DFT results

P63mc 4H-SiC with 2.78% Sb occupancy of the Si sublattice (1.3×10²¹ cm⁻³) (r2SCAN cell dimensions of the dopant-free crystal, periodic neutral dopants, k site 4-fold coordinated by C, local point group 3m, spin-orbit effects excluded) was studied in TASK on r²SCAN geometries (remark: not checked against measurements; another form is close in energy, and other methods may prefer it), where its band velocity at E$_{F}$ normalised to the undoped value after correction for band folding by the dopant array equals 1.01, its unfolded spectral weight at the Fermi wave vector k$_{F}$ equals 96 %, its Sb character of the band at the Fermi surface equals 8.0 % and its host band weight on the substitution site before doping (at the Fermi surface) equals 1.8 %.
SiGe (F-43m) at a substitutional C doping level of 7.3×10²⁰ cm⁻³ (Si-site dopant fraction x = 3.12%) (ordered alloy phase, periodic dopants in the neutral charge state, undoped r2SCAN lattice vectors, spin-orbit effects omitted) was studied in LAK on r²SCAN geometries (remark: not checked against measurements), where its conduction band velocity normalized to the undoped band's at the level one electron per dopant would reach (corrected for the dopant array's band folding) equals 0.88, its spectral weight retained by the unfolded CB at the energy that one electron per dopant would fill it to equals 70 %, its projection of the conduction band onto C atoms at the Fermi energy for one electron per dopant atom equals 5.3 % and its projected weight of the undoped conduction band on the atom to be replaced, at the level one electron per dopant would reach equals 1.5 %.
Se-doped ZnO (P63mc, 1.39% of O sites substituted, 5.9×10²⁰ cm⁻³) (periodic neutral impurities, r2SCAN lattice of the undoped host, spin-orbit coupling neglected) was studied in r2SCAN (remark: not checked against measurements), where its conduction band velocity normalized to the undoped band's at the level one electron per dopant would reach (corrected for the dopant array's band folding) equals 1, its spectral weight retained by the unfolded CB at the energy that one electron per dopant would fill it to equals 97 %, its projection of the conduction band onto Se atoms at the Fermi energy for one electron per dopant atom equals 1.0 % and its projected weight of the undoped conduction band on the atom to be replaced, at the level one electron per dopant would reach equals 0.8 %.
Within r2SCAN, SiGe (F-43m) at a substitutional Bi doping level of 2.2×10²⁰ cm⁻³ (Si-site dopant fraction x = 0.926%) (ordered alloy phase, periodic dopants in the neutral charge state, undoped r2SCAN lattice vectors, spin-orbit effects omitted) (remark: not checked against measurements) is found to have a band velocity at E$_{F}$ normalised to the undoped value after correction for band folding by the dopant array of 0.95, an unfolded spectral weight at the Fermi wave vector k$_{F}$ of 94 %, a Bi character of the band at the Fermi surface of 3.1 % and a host band weight on the substitution site before doping (at the Fermi surface) of 0.4 %.
Within HSE06 on r²SCAN geometries, In-site-doped In$_{2}$O$_{3}$ (Ia-3) with [W]/([W] + [In]) = 3.12% (9.5×10²⁰ cm⁻³) (uncharged dopants in a regular array, each next to 6 oxygen atoms, r2SCAN lattice as before doping, point symmetry 2 at the dopant, SOC ignored) (remark: not checked against measurements; another form is close in energy, and other methods may prefer it) is found to have a band velocity at E$_{F}$ normalised to the undoped value after correction for band folding by the dopant array of 0.99, an unfolded spectral weight at the Fermi wave vector k$_{F}$ of 98 %, a W character of the band at the Fermi surface of 0.9 % and a host band weight on the substitution site before doping (at the Fermi surface) of 1.6 %.
Within TASK on r²SCAN geometries, Al-doped Ge (Fd-3m, 3.12 at.% substitutional Al, 1.4×10²¹ cm⁻³) (neutral dopants arranged periodically, fixed undoped r2SCAN cell, without spin-orbit interaction, E$_{c}$ evaluated at L) (remark: not checked against measurements) is found to have a band velocity at E$_{F}$ normalised to the undoped value after correction for band folding by the dopant array of 0.98, an unfolded spectral weight at the Fermi wave vector k$_{F}$ of 92 %, an Al character of the band at the Fermi surface of 3.0 % and a host band weight on the substitution site before doping (at the Fermi surface) of 3.1 %.
Within LAK on r²SCAN geometries, O-site-doped In$_{2}$O$_{3}$ (Ia-3) with [Cl]/([Cl] + [O]) = 2.08% (9.5×10²⁰ cm⁻³) (periodic neutral impurities, r2SCAN lattice of the undoped host, spin-orbit coupling neglected) (remark: not checked against measurements) is found to have a band velocity at E$_{F}$ normalised to the undoped value after correction for band folding by the dopant array of 0.99, an unfolded spectral weight at the Fermi wave vector k$_{F}$ of 98 %, a Cl character of the band at the Fermi surface of 0.9 % and a host band weight on the substitution site before doping (at the Fermi surface) of 0.9 %.
hexagonal SiC (4H, P6₃mc) containing 7.6×10²⁰ P atoms/cm³ in place of 1.56% of the Si atoms (r2SCAN cell dimensions of the dopant-free crystal, periodic neutral dopants, k site 4-fold coordinated by C, local point group 3m, spin-orbit effects excluded) was studied in r2SCAN (remark: not checked against measurements; another form is close in energy, and other methods may prefer it), where its band velocity at E$_{F}$ normalised to the undoped value after correction for band folding by the dopant array equals 0.95, its unfolded spectral weight at the Fermi wave vector k$_{F}$ equals 97 %, its P character of the band at the Fermi surface equals 4.4 % and its host band weight on the substitution site before doping (at the Fermi surface) equals 0.9 %.
In-site-doped In$_{2}$O$_{3}$ (Ia-3) with [Sn]/([Sn] + [In]) = 3.12% (9.5×10²⁰ cm⁻³) (uncharged dopants in a regular array, each next to 6 oxygen atoms, r2SCAN lattice as before doping, point symmetry -3 at the dopant, SOC ignored) was studied in r2SCAN (remark: not checked against measurements; another form is close in energy, and other methods may prefer it), where its band velocity at E$_{F}$ normalised to the undoped value after correction for band folding by the dopant array equals 1, its unfolded spectral weight at the Fermi wave vector k$_{F}$ equals 98 %, its Sn character of the band at the Fermi surface equals 2.6 % and its host band weight on the substitution site before doping (at the Fermi surface) equals 1.8 %.
Lu-doped InGaZnO$_{4}$ (R3m, 6.25% of Zn sites, 7.7×10²⁰ cm⁻³) (periodically doped crystal, Ga and Zn segregated by layer, neutral dopants, cell held at the pristine r2SCAN size and shape, no spin-orbit interaction) was studied in LAK on r²SCAN geometries (remark: not checked against measurements), where its band velocity at E$_{F}$ normalised to the undoped value after correction for band folding by the dopant array equals 0.99, its unfolded spectral weight at the Fermi wave vector k$_{F}$ equals 99 %, its Lu character of the band at the Fermi surface equals 0.6 % and its host band weight on the substitution site before doping (at the Fermi surface) equals 0.5 %.
SiGe:Bi (F-43m, [Bi] = 1.5×10²¹ cm⁻³, 6.25% of the Si sublattice) (ordered alloy phase, periodic dopants in the neutral charge state, undoped r2SCAN lattice vectors, spin-orbit effects omitted) was studied in TASK on r²SCAN geometries (remark: not checked against measurements; the band is ill-defined at some k-points), where its band velocity at E$_{F}$ normalised to the undoped value after correction for band folding by the dopant array equals 0.99, its unfolded spectral weight at the Fermi wave vector k$_{F}$ equals 76 %, its Bi character of the band at the Fermi surface equals 11 % and its host band weight on the substitution site before doping (at the Fermi surface) equals 3.0 %.
GaAs (F-43m) at a substitutional Be doping level of 6.9×10²⁰ cm⁻³ (Ga-site dopant fraction x = 3.12%) (periodic neutral impurities, r2SCAN lattice of the undoped host, spin-orbit coupling neglected) was studied in HSE06 on r²SCAN geometries (remark: not checked against measurements), where its band velocity at E$_{F}$ normalised to the undoped value after correction for band folding by the dopant array equals 0.99, its unfolded spectral weight at the Fermi wave vector k$_{F}$ equals 99 %, its Be character of the band at the Fermi surface equals 0.7 % and its host band weight on the substitution site before doping (at the Fermi surface) equals 0.9 %.
Within HSE06 on r²SCAN geometries, P63mc ZnO containing 1.2×10²¹ cm⁻³ of Ga_Zn substitutional defects (2.78% of Zn sites) (periodic neutral impurities, r2SCAN lattice of the undoped host, spin-orbit coupling neglected) (remark: not checked against measurements) is found to have a band velocity at E$_{F}$ normalised to the undoped value after correction for band folding by the dopant array of 1.02, an unfolded spectral weight at the Fermi wave vector k$_{F}$ of 98 %, a Ga character of the band at the Fermi surface of 2.3 % and a host band weight on the substitution site before doping (at the Fermi surface) of 1.3 %.
Within LAK on r²SCAN geometries, SnO2 (P42/mnm) with Ge on 6.25% of the Sn sites (1.7×10²¹ cm⁻³) (periodic array of neutral dopants, at the undoped r2SCAN lattice, no spin-orbit coupling) (remark: not checked against measurements) is found to have a conduction band velocity normalized to the undoped band's at the level one electron per dopant would reach (corrected for the dopant array's band folding) of 1, a spectral weight retained by the unfolded CB at the energy that one electron per dopant would fill it to of 98 %, a projection of the conduction band onto Ge atoms at the Fermi energy for one electron per dopant atom of 4.0 % and a projected weight of the undoped conduction band on the atom to be replaced, at the level one electron per dopant would reach of 3.4 %.
Within HSE06 on r²SCAN geometries, P63mc ZnO containing 2.6×10²¹ cm⁻³ of Al_Zn substitutional defects (6.25% of Zn sites) (periodic neutral impurities, r2SCAN lattice of the undoped host, spin-orbit coupling neglected) (remark: not checked against measurements) is found to have a band velocity at E$_{F}$ normalised to the undoped value after correction for band folding by the dopant array of 1.02, an unfolded spectral weight at the Fermi wave vector k$_{F}$ of 97 %, an Al character of the band at the Fermi surface of 1.8 % and a host band weight on the substitution site before doping (at the Fermi surface) of 2.7 %.
Within TASK on r²SCAN geometries, ZnO (P63mc) with Nb on 2.78% of the Zn sites (1.2×10²¹ cm⁻³) (periodic array of neutral dopants, at the undoped r2SCAN lattice, site symmetry m, no spin-orbit coupling) (remark: not checked against measurements; another form is close in energy, and other methods may prefer it; the mass is rough, as the band is strongly mixed) is found to have a band velocity at E$_{F}$ normalised to the undoped value after correction for band folding by the dopant array of 0.94.